{"compound": "aqueous conversion of [Cu(C10H12N2O8)(H2O)]³⁻ (distorted trigonal bipyramidal, singlet, ligand bound by 2 amine N and 2 carboxyl O) to [Cu(C10H12N2O8)(H2O)]³⁻ (trigonal bipyramidal, singlet, ligand bound by 2 amine N and 2 carboxyl O)", "system": "ligand, in any protonation state: ethylenediaminetetraacetate", "method": "LC-ωPBE-D3(BJ)/SMD//B3LYP-D4 with no outer waters", "remark": "not checked against measurements", "ΔG° at 25 °C [kJ/mol]": 3.2}
{"compound": "N₂ molecule at an interstitial site in amorphous InGaZnO with an In:Ga:Zn ratio of 3:1:2", "system": "at a site beside a void where it rests at charge 0 as an N2 molecule, with N bonded to Zn at 2.27 Å, and N bonded to no metal, Fermi level at the conduction band minimum, against N2 gas", "method": "HSE06 (relaxed in HSE06)", "remark": "a learned potential made the glass; not checked against measurements; without dispersion; one site in one model", "defect formation energy E^f[X^q] for q = 0 [eV]": 1.40}
{"compound": "low-density amorphous InGaZnO₄ (5.24 g/cm³)", "system": "O atom (neighbours Ga at 1.87 Å (which has 5 O), Zn at 1.96 Å (4 O), In at 2.10 Å (5 O)), defect-free, quenched sample 4, 1 eV broadening, energy scale calibrated to ZnO's measured peak", "method": "r2SCAN with half a core hole", "remark": "not checked against measurements; a learned potential made the glass", "O K-edge absorption cross section at the 1st of 3 peaks [Mb]": 1.13, "oxygen K-edge photoabsorption cross section at peak 2 of 3 [Mb]": 0.99, "O K-edge XANES intensity at the top of peak 3 of 3 (as a cross section) [Mb]": 0.54}
{"compound": "ferroelectric Pca2_1 HfO₂(001) film sandwiched between Mo-terminated MoN(0001) electrodes under short-circuit conditions", "system": "8 cation planes thick, NiAs-type MoN strained to fit the film, abrupt single-domain model, polarization counted from cubic fluorite", "method": "TASK on r2SCAN+rVV10 geometries", "remark": "the same calculation in r2SCAN+rVV10 missed its lab check; the electrode is strained by up to 5.7%; includes any change in the interface's bonding", "change in electron barrier height on polarisation reversal (pointing away from the electrode minus towards it) [eV]": -0.48}
{"compound": "elementary step CH₃C(CH)OH* → CH₃C(CH)O* + H* at the Al/Rh-terminated (110) surface of RhAl", "method": "harmonic transition-state theory on r2SCAN+rVV10//rev-vdW-DF2", "remark": "the same calculation in rev-vdW-DF2 missed its lab check on barriers", "log₁₀ of the forward rate constant k_f (s⁻¹) at 200 °C": 9.4, "log₁₀ of the forward rate constant k_f (s⁻¹) at 300 °C": 10.1, "log₁₀ of the forward rate constant k_f (s⁻¹) at 400 °C": 10.6, "log10 of the site-normalized backward rate constant in s⁻¹ at unit coverages, 300 °C": 2.0}
{"compound": "α-In₂Se₃/α-In₂Se₃ bilayer (top layer fourfold side up, bottom layer fourfold side down, stacking AbBcA BaCcB)", "system": "under a vertical pressure of 4 GPa, sites lettered from the bottom, anions in capitals", "method": "rev-vdW-DF2", "remark": "not checked against measurements; a layer's own planes slip at some shifts, so it may keep its form only by symmetry", "electrostatic potential of the top vacuum region relative to the bottom one [mV]": 63.3, "interlayer shear mode frequency in the rigid-layer approximation [1/cm]": 21.7, "layer-breathing mode (LBM) frequency for rigid layers [1/cm]": 38.1, "V_top − V_bottom (mean electrostatic potential at each layer's atoms) [mV]": 63.4}
{"compound": "CCC* dissociation into C2* and C* on the Si-terminated IrSi(011) surface (lattice parameters b < a < c)", "method": "optB88-vdW//rev-vdW-DF2", "remark": "not checked against measurements", "ΔE_rxn (species adsorbed separately) [eV]": 0.89}
{"compound": "freestanding HfO₂ membrane with (-111) faces and 6 cation layers, derived from the monoclinic P21/c polymorph", "system": "bare, doped with 1 Ca for Hf and 1 O vacancy per 44 Å² cell, dopants in the outermost cation layer", "method": "PBEsol on r2SCAN+rVV10 geometries", "remark": "not checked against measurements", "solution energy (taking up rock-salt CaO and giving off monoclinic HfO2) [eV per Ca]": -0.628, "change in vacuum-level offset upon doping (face nearer the dopants minus far face) [eV]": -0.88}
{"compound": "the gas-phase dissociative electron attachment e⁻ + SiMeI2 → SiMeI⁻ + I", "method": "CCSD(T)//ωB97X-D3(BJ)", "remark": "not checked against measurements", "thermochemical threshold E_th(0 K) [eV]": 0.64}
{"compound": "beta-silicon nitride", "system": "C–C complex (C_{Si}–C_{N}), charge +2, spin 1/2, on the N site with 3 Si at a mean 1.73 Å, about Cs symmetry, nucleus: Si with 3 N at 1.73 to 1.77 Å and 1 C at 1.95 Å, 1.95 Å from the atom with the most spin", "method": "PBEsol on HSE06 geometries", "Voronoi spin population of the atom [electrons]": -0.006}
{"compound": "α-GeSe", "space_group": "Pnma", "system": "S on Se's site", "method": "hybrid DFT (HSE06)", "single stable charge state of the dopant [e]": 0.00}
{"compound": "Hf₀.₅Zr₀.₅O₂ in the monoclinic P21/c structure, Ge content 6.25% of cation sites, uncompensated oxygen-vacancy content 1.56% of oxygen sites", "system": "stress-free, one quasi-random Hf15Zr15Ge2O63 cell", "method": "r2SCAN+rVV10", "remark": "not checked against measurements", "calculated energy gap (counting any defect levels) [eV]": 2.89}
{"compound": "clean ruthenium (0001) surface", "system": "reaction [C3H8N]* + HfCp(NMe2)3 → NMe2* + [C3H8N]Hf(C5H5)(NMe2)2* (HfCp(NMe2)3 = (cyclopentadienyl)tris(dimethylamido)hafnium) at a full inhibitor layer of trimethylamine (bound by NMe3 → C3H8N* + ½ H2; 3.2 per nm²), less one molecule per cell,, 1.57 nm² cell, gas at 10 Pa", "method": "transition-state theory on r2SCAN+rVV10", "remark": "not checked against measurements; an unconfirmed saddle; with estimated vibrations", "log₁₀ of the Arrhenius prefactor for the surface reaction starting from the adsorbed state, in s⁻¹, at 250 °C": 8.4, "common logarithm of the forward reaction rate coefficient (per second, from the adsorbed state) at 250 °C": -8.3}
{"compound": "gaseous NbBr3⁻", "system": "quartet, anion of: niobium tribromide", "method": "r2SCAN-D4//ωB97X-D3(BJ)", "remark": "the doublet is spin-contaminated, so the true gap may differ much", "electronic spin-state splitting E_doublet − E_quartet [eV]": 0.48}
{"compound": "sodium platinum boride NaPt₃B", "space_group": "P6/mmm", "system": "r2SCAN structure", "method": "DFT (r2SCAN)", "Sharvin conductance per unit area through the (0001) plane [×10¹⁵ S/m²]": 0.551, "Sharvin conductance per unit area through the (10-10) plane [×10¹⁵ S/m²]": 0.510, "Sharvin conductance per unit area through the (11-20) plane [×10¹⁵ S/m²]": 0.533, "Sharvin conductance per unit area through the (10-11) plane [×10¹⁵ S/m²]": 0.586}
{"compound": "surface reaction HCOOH* + F* ⟶ HCOO* + HF* on the Rh(111) slab", "method": "rev-vdW-DF2", "remark": "not checked against measurements", "ΔE_rxn (species adsorbed separately) [eV]": -0.41}